{"formula": "AlZn3", "sg": "Pm-3m, no. 221", "case": "using the AlPd3 cell parameters", "xc": "vdW-DF-cx", "density of states within about 0.2 eV of the Fermi level [states/eV per atom]": 0.291, "mean Fermi velocity [10⁵ m/s]": 13.56}
{"formula": "ordered PbSe0.5Te0.5", "sg": "R-3m, no. 166", "xc": "PET-OMAD-S (machine-learned potential)", "elastic constant C44 [GPa]": 40.34, "Poisson's ratio (Hill average)": 0.293, "longitudinal speed of sound in a polycrystal [km/s]": 2.882, "transverse speed of sound in a polycrystal [km/s]": 1.559, "elastic Debye temperature [K]": 165.2}
{"formula": "FeNiPt8", "sg": "P2/m, no. 10", "xc": "optB86b-vdW", "magnetic moment [μB/atom]": 0.51}
{"formula": "Mg3ZnAl3Ge2", "sg": "P-62m, no. 189", "xc": "SCAN+rVV10", "density of states within about 0.2 eV of the Fermi level [states/eV per atom]": 0.258}
{"formula": "Lu2B2O4SeS", "sg": "Cm, no. 8", "xc": "r2SCAN+D3(BJ)", "mean electronic relative permittivity": 3.857, "long-wavelength refractive index (mean over directions)": 1.964}
{"formula": "ordered Ga0.5Al0.5BN2", "sg": "Amm2, no. 38", "xc": "DFT (PBEsol)", "hole mass (harmonic mean over directions) [m_e]": 0.618, "shear modulus (Hill average) [GPa]": 179.3, "Young's modulus (Hill average) [GPa]": 439.4, "Poisson's ratio (Hill average)": 0.225, "Vickers hardness (empirical estimate) [GPa]": 27.07}
{"formula": "AlGa4NPAs3", "sg": "Cm, no. 8", "xc": "r2SCAN meta-GGA", "formation energy [eV/atom]": -0.41}
{"formula": "Be4CdS5", "sg": "I-4m2, no. 119", "xc": "DFT (PBEsol)", "volume [Å³/atom]": 15.9}
{"formula": "ordered Mg0.5Hg0.25Zn0.25Se", "sg": "P-4m2, no. 115", "xc": "r2SCAN meta-GGA", "hole mass (harmonic mean over directions) [m_e]": 0.392}
{"formula": "CdZnPb2Bi4", "sg": "I-4", "xc": "DFT-LDA", "bulk modulus [GPa]": 40}
{"formula": "Sc2Se3", "sg": "Pnma, no. 62", "case": "(001) plane strained biaxially by +4.5%, remaining dimensions unchanged", "xc": "DFT (PBEsol)", "lowest optical phonon at the zone centre (negative if imaginary) [cm⁻¹]": 48.60}
{"formula": "ordered Mg0.25Cd0.75O", "sg": "P-43m, no. 215", "case": "[110] axis strained uniaxially by +1.5%", "xc": "DFT-LDA", "lowest optical phonon at the zone centre (negative if imaginary) [cm⁻¹]": 76.68}
{"formula": "La3YSe8", "sg": "Cm, no. 8", "xc": "WC", "remark": "doubtful: it includes the strain energy of another functional's geometry", "formation energy [eV/atom]": -1.68}
{"formula": "Ti6Ga2As", "sg": "P-62m", "xc": "DFT-LDA", "density of states within about 0.2 eV of the Fermi level [states/eV per atom]": 0.840}
{"formula": "ordered AlTa0.5Nb0.5O4", "sg": "Imm2, no. 44", "xc": "MACE-MPA-0 (machine-learned potential)", "bulk modulus [GPa]": 200}
{"formula": "FeCoNiZnN", "sg": "Pmmm, no. 47", "xc": "r2SCAN+rVV10", "magnetic moment [μB/atom]": 0.83}
{"formula": "Ba2TiSnO6", "sg": "Fm-3m, no. 225", "case": "at a pressure of 3 GPa", "xc": "CAM-B3LYP", "volume [Å³/atom]": 13.2}
{"formula": "ordered ZnSe0.2Te0.8", "sg": "Imm2, no. 44", "xc": "PBEsol+D3(BJ)", "hole mass (harmonic mean over directions) [m_e]": 0.211}
{"formula": "BaY2O4", "sg": "Fd-3m, no. 227", "case": "+0.75% equibiaxial strain in (110)", "lab value": "unstrained BaY2O4 (orthorhombic, Pnma): thermal conductivity 3.1 W/(m K) (298 K)", "xc": "r2SCAN meta-GGA", "lowest optical phonon at the zone centre (negative if imaginary) [cm⁻¹]": 108.8, "mean lattice thermal conductivity at 300 K [W/(m K)]": 8.537, "mean lattice thermal conductivity at 300 K with a single isotope of each element [W/(m K)]": 8.554}
{"formula": "HfNi2Si2", "sg": "I4/mmm", "case": "+2% uniaxial strain along [001]", "xc": "HSE06 hybrid DFT", "computed band gap [eV]": 0.00}
{"formula": "TaNb2P3", "sg": "Imm2, no. 44", "xc": "DFT (PBEsol)", "formation energy [eV/atom]": -1.08}
{"formula": "GeTiO4", "sg": "Pmc2_1, no. 26", "xc": "HSE06 hybrid DFT", "remark": "doubtful: it relaxed to a cell whose proportions differ from the given one's by over 8%", "volume [Å³/atom]": 14.4}
{"formula": "ordered Hg0.25Zn0.75Te", "sg": "Pmm2, no. 25", "xc": "GLLB-SC", "electron effective mass [m_e]": 0.06}
{"formula": "Sn2Si7C", "sg": "R3m", "case": "+0.75% biaxial strain in the (0001) plane", "xc": "r2SCAN meta-GGA", "remark": "without LO-TO splitting", "highest zone-center phonon [cm-1]": 722}
{"formula": "Cs3K2AuSb2", "sg": "R-3m", "case": "+2.4% biaxial strain in the (0001) plane", "xc": "DFT (PBEsol)", "volume [Å³/atom]": 41.4}
{"formula": "HgPb2ICl3", "sg": "Cm, no. 8", "xc": "DFT (PBEsol)", "computed band gap [eV]": 1.51}
{"formula": "ordered ZnSe0.25S0.5Te0.25", "sg": "I-4, no. 82", "case": "+1% equibiaxial strain in (100)", "xc": "HISS", "computed band gap [eV]": 2.98}
{"formula": "LuIn3GaN5", "sg": "R3m, no. 160", "xc": "PET-OMat-S (machine-learned potential)", "bulk modulus [GPa]": 124}
{"formula": "Ca4AsSe2Cl", "sg": "I4/mmm, no. 139", "xc": "PET-MAD-S 1.6 (machine-learned potential)", "volume [Å³/atom]": 26.2}
{"formula": "NaGaSnS4", "sg": "I-4, no. 82", "xc": "HSE06 hybrid DFT", "electron effective mass [m_e]": 0.39}
{"formula": "Ca6S5Se", "sg": "C2/m, no. 12", "xc": "DFT-LDA", "computed smallest direct gap [eV]": 2.740}
{"formula": "Sn3S2Se4", "sg": "P3m1", "case": "-1% uniaxial strain along [0001]", "xc": "r2SCAN+D3(BJ)", "energy relative to the unstrained cell [meV/atom]": 0.219, "uniaxial stress, positive in tension [GPa]": -0.279}